KV4O8 [I4/m, no. 87] was studied in HSE, where its calculated least direct gap equals 1.78 eV, its density equals 4.25 g/cm³ and its energy above competing phases equals 24 meV/atom. Ba2Hg(BO3)2 [C2/m, no. 12] was studied in r2SCAN0, where its calculated least direct gap equals 5.45 eV and its density equals 4.70 g/cm³. Within r2SCAN0, NaHoF4 [I4/mcm, no. 140] (remark: 4f levels left out) is found to have a calculated least direct gap of 10.56 eV. inverse spinel Mg2SnO4 [Imma, no. 74] was studied in HSE, where its calculated least direct gap equals 4.48 eV.